Simulation summary

Calculations on C₁₈H₁₆N₂O₄ (P1̄) (at 4.5 GPa) with EV93 (remark: doubtful) yield a conduction-band effective mass of 2.88 m0.
With rev-vdW-DF2, we obtain for CF₄ (Cmc2₁) (at 2 GPa) (remark: doubtful) a harmonic mean of the directional hole effective masses of 5.671 m0.